r2SCAN+rVV10 run on Ni₄TeS₃ (space group Pm) finished: mean radius of the first coordination shell around the nickel site = 2.333 Å